Simulation summary

Within PBEsol on r²SCAN+rVV10 geometries, rutile TiO2 with 1 Mg for Ti and 2 Sb for Ti in 8 formula units (lowest arrangement found, stress-free, space group Imm2, the ideal rutile cell's axes a ≤ b) (remark: not checked against measurements) is found to have a site-averaged aa component of the Ti Born effective charge tensor of 5.52 e, an average Z*bb(Ti) of 5.52 e, an average dynamical effective charge of titanium in the c direction of 6.42 e, a site-averaged aa component of the Sb Born effective charge tensor of 5.57 e, an average Z*bb(Sb) of 5.57 e and an average dynamical effective charge of antimony in the c direction of 5.42 e. Within PBEsol on r²SCAN+rVV10 geometries, rutile-phase TiO₂ ((111) film clamped to the lattice of MoO2, space group C2/c, the ideal rutile cell's axes a ≤ b) (remark: not checked against measurements) is found to have a site-averaged aa component of the Ti Born effective charge tensor of 5.46 e, an average Z*bb(Ti) of 5.46 e, an average dynamical effective charge of titanium in the c direction of 7.32 e, a site-averaged aa component of the O Born effective charge tensor of -2.73 e, an average Z*bb(O) of -2.73 e and an average dynamical effective charge of oxygen in the c direction of -3.66 e. Within PBEsol on r²SCAN+rVV10 geometries, a (001)-oriented TiO₂/SnO₂ superlattice in the rutile structure (2 and 1 cation planes in turn, stress-free, space group P21/c, the ideal rutile cell's axes a ≤ b) (remark: not checked against measurements; the rutile cell can't hold a distortion that may lower it) is found to have a site-averaged aa component of the Ti Born effective charge tensor of 5.97 e, an average Z*bb(Ti) of 6.06 e, an average dynamical effective charge of titanium in the c direction of 7.00 e, a site-averaged aa component of the Sn Born effective charge tensor of 4.62 e, an average Z*bb(Sn) of 4.64 e and an average dynamical effective charge of tin in the c direction of 5.07 e. Within PBEsol on r²SCAN+rVV10 geometries, Ba-substituted perovskite SrTiO₃ (5 Ba on Sr sites per 8 formula units) (one quasi-random cell, stress-free, space group Cm, pseudocubic axes a ≤ b ≤ c) (remark: not checked against measurements) is found to have a site-averaged aa component of the Ti Born effective charge tensor of 6.56 e, an average Z*bb(Ti) of 6.56 e, an average dynamical effective charge of titanium in the c direction of 6.56 e, a site-averaged aa component of the O Born effective charge tensor of -3.09 e, an average Z*bb(O) of -3.09 e and an average dynamical effective charge of oxygen in the c direction of -3.09 e. a (111) superlattice of perovskite SrTiO3 and BaZrO3 (3 and 1 cation planes in turn, stress-free, space group R3, pseudocubic axes a ≤ b ≤ c) was studied in PBEsol on r²SCAN+rVV10 geometries (remark: not checked against measurements), where its site-averaged aa component of the Ti Born effective charge tensor equals 6.97 e, its average Z*bb(Ti) equals 6.97 e, its average dynamical effective charge of titanium in the c direction equals 6.97 e, its site-averaged aa component of the Zr Born effective charge tensor equals 6.77 e, its average Z*bb(Zr) equals 6.76 e and its average dynamical effective charge of zirconium in the c direction equals 6.77 e. rutile-phase TiO₂ ((001) film at +2% biaxial strain, space group I-4, the ideal rutile cell's axes a ≤ b) was studied in PBEsol on r²SCAN+rVV10 geometries (remark: not checked against measurements; its symmetry isn't settled), where its site-averaged aa component of the Ti Born effective charge tensor equals 5.80 e, its average Z*bb(Ti) equals 5.80 e, its average dynamical effective charge of titanium in the c direction equals 7.58 e, its site-averaged aa component of the O Born effective charge tensor equals -2.90 e, its average Z*bb(O) equals -2.90 e and its average dynamical effective charge of oxygen in the c direction equals -3.79 e. Within PBEsol on r²SCAN+rVV10 geometries, Al/Ta co-substituted rutile TiO₂ (1 Al and 1 Ta per 8 f.u., each replacing one Ti) (lowest arrangement found, (110) film clamped to the lattice of SnO2, space group Cm, the ideal rutile cell's axes a ≤ b) (remark: not checked against measurements; functionals give different space groups; for one orientation of the dopants) is found to have a site-averaged aa component of the Ti Born effective charge tensor of 5.60 e, an average Z*bb(Ti) of 5.60 e, an average dynamical effective charge of titanium in the c direction of 5.93 e, a site-averaged aa component of the Al Born effective charge tensor of 3.68 e, an average Z*bb(Al) of 3.68 e and an average dynamical effective charge of aluminum in the c direction of 4.19 e. Within PBEsol on r²SCAN+rVV10 geometries, rutile-phase TiO₂ ((001) film strained 25% of the way to the lattice of IrO2, space group P42/mnm, the ideal rutile cell's axes a ≤ b) (remark: not checked against measurements) is found to have a site-averaged aa component of the Ti Born effective charge tensor of 6.36 e, an average Z*bb(Ti) of 6.36 e, an average dynamical effective charge of titanium in the c direction of 7.61 e, a site-averaged aa component of the O Born effective charge tensor of -3.18 e, an average Z*bb(O) of -3.18 e and an average dynamical effective charge of oxygen in the c direction of -3.81 e. Within PBEsol on r²SCAN+rVV10 geometries, anatase TiO2 with 1 Be for Ti and 2 Sb for Ti in 8 formula units (lowest arrangement found, stress-free, space group P1, the ideal anatase cell's axes a ≤ b) (remark: not checked against measurements) is found to have a site-averaged aa component of the Ti Born effective charge tensor of 5.43 e, an average Z*bb(Ti) of 5.57 e, an average dynamical effective charge of titanium in the c direction of 5.05 e, a site-averaged aa component of the Sb Born effective charge tensor of 5.76 e, an average Z*bb(Sb) of 5.62 e and an average dynamical effective charge of antimony in the c direction of 4.99 e. a (001)-oriented TiO₂/ZrO₂ superlattice in the rutile structure (5 and 1 cation planes in turn, stress-free, space group Cmcm, the ideal rutile cell's axes a ≤ b) was studied in PBEsol on r²SCAN+rVV10 geometries (remark: not checked against measurements; the rutile cell can't hold a distortion that may lower it), where its site-averaged aa component of the Ti Born effective charge tensor equals 5.99 e, its average Z*bb(Ti) equals 5.99 e, its average dynamical effective charge of titanium in the c direction equals 7.22 e, its site-averaged aa component of the Zr Born effective charge tensor equals 5.91 e, its average Z*bb(Zr) equals 5.91 e and its average dynamical effective charge of zirconium in the c direction equals 7.48 e. rutile TiO2 ((101) film clamped to the lattice of RuO2, space group P21/c, the ideal rutile cell's axes) was studied in PBEsol on r²SCAN+rVV10 geometries (remark: not checked against measurements), where its site-averaged aa component of the Ti Born effective charge tensor equals 6.53 e, its average Z*bb(Ti) equals 6.22 e, its average dynamical effective charge of titanium in the c direction equals 7.59 e, its site-averaged aa component of the O Born effective charge tensor equals -3.26 e, its average Z*bb(O) equals -3.11 e and its average dynamical effective charge of oxygen in the c direction equals -3.79 e. Within PBEsol on r²SCAN+rVV10 geometries, perovskite SrTiO3 with 1 Ba for Sr in 4 formula units ((001) film clamped to the lattice of SrVO3, space group Cmm2, pseudocubic axes a ≤ b) (remark: not checked against measurements; for one orientation of the dopants) is found to have a site-averaged aa component of the Ti Born effective charge tensor of 7.18 e, an average Z*bb(Ti) of 7.07 e, an average dynamical effective charge of titanium in the c direction of 5.41 e, a site-averaged aa component of the O Born effective charge tensor of -3.26 e, an average Z*bb(O) of -3.22 e and an average dynamical effective charge of oxygen in the c direction of -2.71 e. Within PBEsol on r²SCAN+rVV10 geometries, TiO₂:Ga,H (rutile, 2 Ga_Ti + 2 H_i in 8 f.u.) (lowest arrangement found, stress-free, space group P1, the ideal rutile cell's axes a ≤ b) (remark: not checked against measurements) is found to have a site-averaged aa component of the Ti Born effective charge tensor of 5.23 e, an average Z*bb(Ti) of 5.50 e, an average dynamical effective charge of titanium in the c direction of 6.85 e, a site-averaged aa component of the Ga Born effective charge tensor of 4.02 e, an average Z*bb(Ga) of 3.83 e and an average dynamical effective charge of gallium in the c direction of 3.75 e. a (001) superlattice of rutile TiO2 and SiO2 (1 and 1 cation planes in turn, stress-free, space group Cmmm, the ideal rutile cell's axes a ≤ b) was studied in PBEsol on r²SCAN+rVV10 geometries (remark: not checked against measurements), where its site-averaged aa component of the Ti Born effective charge tensor equals 4.50 e, its average Z*bb(Ti) equals 4.50 e, its average dynamical effective charge of titanium in the c direction equals 7.55 e, its site-averaged aa component of the Si Born effective charge tensor equals 5.09 e, its average Z*bb(Si) equals 5.09 e and its average dynamical effective charge of silicon in the c direction equals 4.19 e. the 8-formula-unit anatase TiO₂ cell containing 1 substitutional Sc_Ti and 1 interstitial Li_i (lowest arrangement found, stress-free, space group P1, the ideal anatase cell's axes a ≤ b) was studied in PBEsol on r²SCAN+rVV10 geometries (remark: not checked against measurements; functionals give different space groups), where its site-averaged aa component of the Ti Born effective charge tensor equals 6.43 e, its average Z*bb(Ti) equals 6.34 e, its average dynamical effective charge of titanium in the c direction equals 5.52 e, its site-averaged aa component of the Sc Born effective charge tensor equals 4.33 e, its average Z*bb(Sc) equals 4.34 e and its average dynamical effective charge of scandium in the c direction equals 4.15 e. rutile-phase TiO₂ ((001) film clamped to the lattice of RhO2, space group P42/mnm, the ideal rutile cell's axes a ≤ b) was studied in PBEsol on r²SCAN+rVV10 geometries (remark: not checked against measurements), where its site-averaged aa component of the Ti Born effective charge tensor equals 6.55 e, its average Z*bb(Ti) equals 6.55 e, its average dynamical effective charge of titanium in the c direction equals 7.51 e, its site-averaged aa component of the O Born effective charge tensor equals -3.27 e, its average Z*bb(O) equals -3.27 e and its average dynamical effective charge of oxygen in the c direction equals -3.75 e. W-substituted TiO₂ (rutile phase, 2 W replacing Ti, 1 Ti vacancy, 8 f.u. cell) (lowest arrangement found, stress-free, space group C2/m, the ideal rutile cell's axes a ≤ b) was studied in PBEsol on r²SCAN+rVV10 geometries (remark: not checked against measurements; its symmetry isn't settled), where its site-averaged aa component of the Ti Born effective charge tensor equals 5.79 e, its average Z*bb(Ti) equals 5.79 e, its average dynamical effective charge of titanium in the c direction equals 6.83 e, its site-averaged aa component of the W Born effective charge tensor equals 8.50 e, its average Z*bb(W) equals 8.50 e and its average dynamical effective charge of tungsten in the c direction equals 7.12 e. Within PBEsol on r²SCAN+rVV10 geometries, a (101)-oriented TiO₂/ZrO₂ superlattice in the rutile structure (1 and 1 cation planes in turn, stress-free, space group Pc, the ideal rutile cell's axes) (remark: not checked against measurements) is found to have a site-averaged aa component of the Ti Born effective charge tensor of 5.59 e, an average Z*bb(Ti) of 5.85 e, an average dynamical effective charge of titanium in the c direction of 6.46 e, a site-averaged aa component of the Zr Born effective charge tensor of 5.54 e, an average Z*bb(Zr) of 5.74 e and an average dynamical effective charge of zirconium in the c direction of 7.05 e. a (100)-oriented TiO₂/SnO₂ superlattice in the rutile structure (1 and 3 cation planes in turn, stress-free, space group P2, the ideal rutile cell's axes) was studied in PBEsol on r²SCAN+rVV10 geometries (remark: not checked against measurements), where its site-averaged aa component of the Ti Born effective charge tensor equals 4.42 e, its average Z*bb(Ti) equals 5.05 e, its average dynamical effective charge of titanium in the c direction equals 6.37 e, its site-averaged aa component of the Sn Born effective charge tensor equals 4.53 e, its average Z*bb(Sn) equals 4.41 e and its average dynamical effective charge of tin in the c direction equals 4.47 e. Within PBEsol on r²SCAN+rVV10 geometries, perovskite-type SrTiO₃ in which zinc replaces 1 of the titanium atoms and lanthanum replaces 2 of the strontium atoms in 4 formula units (lowest arrangement found, stress-free, space group P1, pseudocubic axes a ≤ b ≤ c) (remark: not checked against measurements) is found to have a site-averaged aa component of the Ti Born effective charge tensor of 6.24 e, an average Z*bb(Ti) of 6.01 e, an average dynamical effective charge of titanium in the c direction of 6.02 e, a site-averaged aa component of the Zn Born effective charge tensor of 2.74 e, an average Z*bb(Zn) of 2.78 e and an average dynamical effective charge of zinc in the c direction of 2.86 e. Within PBEsol on r²SCAN+rVV10 geometries, perovskite-type CaTiO₃ in which yttrium replaces 1 of the calcium atoms and aluminum replaces 1 of the titanium atoms in 8 formula units (one quasi-random cell, stress-free, space group P1, pseudocubic axes a ≤ b ≤ c) (remark: not checked against measurements) is found to have a site-averaged aa component of the Ti Born effective charge tensor of 6.65 e, an average Z*bb(Ti) of 6.65 e, an average dynamical effective charge of titanium in the c direction of 6.46 e, a site-averaged aa component of the Al Born effective charge tensor of 3.87 e, an average Z*bb(Al) of 3.83 e and an average dynamical effective charge of aluminum in the c direction of 3.94 e. Within PBEsol on r²SCAN+rVV10 geometries, Cd-substituted perovskite SrTiO₃ (1 Cd on Sr sites per 4 formula units) (stress-free, space group Cm, pseudocubic axes a ≤ b ≤ c) (remark: not checked against measurements) is found to have a site-averaged aa component of the Ti Born effective charge tensor of 6.92 e, an average Z*bb(Ti) of 7.22 e, an average dynamical effective charge of titanium in the c direction of 6.86 e, a site-averaged aa component of the O Born effective charge tensor of -3.14 e, an average Z*bb(O) of -3.27 e and an average dynamical effective charge of oxygen in the c direction of -3.14 e. anatase TiO2 with 1 Sc for Ti and 1 Ta for Ti in 8 formula units (lowest arrangement found, stress-free, space group P-42m, the ideal anatase cell's axes a ≤ b) was studied in PBEsol on r²SCAN+rVV10 geometries (remark: not checked against measurements), where its site-averaged aa component of the Ti Born effective charge tensor equals 6.60 e, its average Z*bb(Ti) equals 6.60 e, its average dynamical effective charge of titanium in the c direction equals 5.42 e, its site-averaged aa component of the Sc Born effective charge tensor equals 4.39 e, its average Z*bb(Sc) equals 4.39 e and its average dynamical effective charge of scandium in the c direction equals 4.42 e. Within PBEsol on r²SCAN+rVV10 geometries, rutile TiO2 with 4 Ge for Ti in 8 formula units (one quasi-random cell, stress-free, space group Cm, the ideal rutile cell's axes a ≤ b) (remark: not checked against measurements) is found to have a site-averaged aa component of the Ti Born effective charge tensor of 5.64 e, an average Z*bb(Ti) of 5.64 e, an average dynamical effective charge of titanium in the c direction of 6.91 e, a site-averaged aa component of the Ge Born effective charge tensor of 4.60 e, an average Z*bb(Ge) of 4.60 e and an average dynamical effective charge of germanium in the c direction of 4.90 e. a coherent, periodic (110) multilayer of perovskite-phase SrTiO₃ and LaAlO₃ (2 and 2 cation planes in turn, stress-free, space group P2/m, pseudocubic axes a ≤ b) was studied in PBEsol on r²SCAN+rVV10 geometries (remark: not checked against measurements), where its site-averaged aa component of the Ti Born effective charge tensor equals 6.15 e, its average Z*bb(Ti) equals 6.15 e, its average dynamical effective charge of titanium in the c direction equals 7.07 e, its site-averaged aa component of the Al Born effective charge tensor equals 3.44 e, its average Z*bb(Al) equals 3.44 e and its average dynamical effective charge of aluminum in the c direction equals 2.95 e. a rutile TiO₂ supercell (12 formula units) containing 2 oxygen vacancies and 4 Al substituting for Ti (lowest arrangement found, stress-free, space group Pmma, the ideal rutile cell's axes a ≤ b) was studied in PBEsol on r²SCAN+rVV10 geometries (remark: not checked against measurements), where its site-averaged aa component of the Ti Born effective charge tensor equals 4.77 e, its average Z*bb(Ti) equals 4.77 e, its average dynamical effective charge of titanium in the c direction equals 6.25 e, its site-averaged aa component of the Al Born effective charge tensor equals 3.50 e, its average Z*bb(Al) equals 3.50 e and its average dynamical effective charge of aluminum in the c direction equals 3.24 e. Within PBEsol on r²SCAN+rVV10 geometries, rutile TiO2 with 1 Ge for Ti in 8 formula units (stress-free, space group C2/m, the ideal rutile cell's axes a ≤ b) (remark: not checked against measurements) is found to have a site-averaged aa component of the Ti Born effective charge tensor of 6.06 e, an average Z*bb(Ti) of 6.06 e, an average dynamical effective charge of titanium in the c direction of 7.37 e, a site-averaged aa component of the Ge Born effective charge tensor of 4.86 e, an average Z*bb(Ge) of 4.86 e and an average dynamical effective charge of germanium in the c direction of 5.39 e. Within PBEsol on r²SCAN+rVV10 geometries, rutile TiO₂ with 1 Ti replaced by Si in a supercell of 8 formula units ((110) film at 0% biaxial strain, space group C2/m, the ideal rutile cell's axes a ≤ b) (remark: not checked against measurements; for one orientation of the dopants) is found to have a site-averaged aa component of the Ti Born effective charge tensor of 5.90 e, an average Z*bb(Ti) of 5.90 e, an average dynamical effective charge of titanium in the c direction of 7.21 e, a site-averaged aa component of the Si Born effective charge tensor of 4.70 e, an average Z*bb(Si) of 4.70 e and an average dynamical effective charge of silicon in the c direction of 5.33 e. TiO₂:N,H (rutile, 1 N_O + 1 H_i in 16 f.u.) (lowest arrangement found, stress-free, space group Cm, the ideal rutile cell's axes a ≤ b) was studied in PBEsol on r²SCAN+rVV10 geometries (remark: not checked against measurements; the rutile cell can't hold a distortion that may lower it), where its site-averaged aa component of the Ti Born effective charge tensor equals 6.09 e, its average Z*bb(Ti) equals 6.22 e, its average dynamical effective charge of titanium in the c direction equals 7.49 e, its site-averaged aa component of the N Born effective charge tensor equals -2.99 e, its average Z*bb(N) equals -2.96 e and its average dynamical effective charge of nitrogen in the c direction equals -3.49 e. RP-phase Sr₃Ti₂O₇ co-doped with 1 K at the Sr site and 1 Ta at the Ti site per 2 f.u. (lowest arrangement found, stress-free, space group Amm2, the ideal Ruddlesden-Popper cell's axes a ≤ b) was studied in PBEsol on r²SCAN+rVV10 geometries (remark: not checked against measurements), where its site-averaged aa component of the Ti Born effective charge tensor equals 6.87 e, its average Z*bb(Ti) equals 6.87 e, its average dynamical effective charge of titanium in the c direction equals 5.48 e, its site-averaged aa component of the Ta Born effective charge tensor equals 8.01 e, its average Z*bb(Ta) equals 8.01 e and its average dynamical effective charge of tantalum in the c direction equals 6.46 e. rutile TiO₂ codoped with 2 Y_Ti and 2 Cl_O per 8 f.u. (lowest arrangement found, stress-free, space group Imma, the ideal rutile cell's axes a ≤ b) was studied in PBEsol on r²SCAN+rVV10 geometries (remark: not checked against measurements), where its site-averaged aa component of the Ti Born effective charge tensor equals 5.63 e, its average Z*bb(Ti) equals 5.63 e, its average dynamical effective charge of titanium in the c direction equals 6.32 e, its site-averaged aa component of the Y Born effective charge tensor equals 4.14 e, its average Z*bb(Y) equals 4.14 e and its average dynamical effective charge of yttrium in the c direction equals 4.94 e. Within PBEsol on r²SCAN+rVV10 geometries, anatase-type TiO₂ doped with 1 Ti-site Lu and 1 O-site F per 8 formula units (lowest arrangement found, stress-free, space group Cmm2, the ideal anatase cell's axes a ≤ b) (remark: not checked against measurements) is found to have a site-averaged aa component of the Ti Born effective charge tensor of 6.10 e, an average Z*bb(Ti) of 6.45 e, an average dynamical effective charge of titanium in the c direction of 5.54 e, a site-averaged aa component of the Lu Born effective charge tensor of 3.54 e, an average Z*bb(Lu) of 4.20 e and an average dynamical effective charge of lutetium in the c direction of 4.20 e.